First-principles data

Ac1 Se4 Y2 (130) surface (space group Cmcm) by r2SCAN -> surface energy σ 0.6 J m-2
half-Heusler HfCoSb (space group F-43m), (100) surface, no spin by r²SCAN+rVV10 -> surface energy σ 2.4 J m-2
N18 Ta35 W1 (1-11) surface (space group P1) by r2SCAN -> surface energy σ 2.7 J m-2
Ca3ErSc7ThO16 (space group P21), (001) surface by r2SCAN -> surface energy σ 0.8 J m-2
Ba4 Mo14 N21 (0001) surface (space group P-6) by r2SCAN -> surface energy σ 1.0 J m-2
As16 Be1 Ca7 Mn16 (11-1) surface (space group Cm) by r2SCAN -> surface energy σ 0.6 J m-2
ordered Hg0.4Cd0.6Se0.2S0.8 (001) surface (space group I-4m2) by r²SCAN+rVV10 -> surface energy σ 0.3 J m-2
H1 O4 Pb1 V1 (010) surface (space group P-1) by r²SCAN+rVV10 -> surface energy σ 0.3 J m-2
Bi1 Li3 O6 Zn2 (110) surface (space group C2/m) by r²SCAN+rVV10 -> surface energy σ 1.1 J m-2
Dy3(SeO3)4F (space group P63mc), (11-22) surface by r2SCAN (remark: may be polar) -> surface energy σ 0.7 J m-2
Ta3NbRe4 (space group I4/mmm), (114) surface by r2SCAN -> surface energy σ 3.4 J m-2
BiB2AsO6 (space group P1), (01-1) surface by r2SCAN -> surface energy σ 0.4 J m-2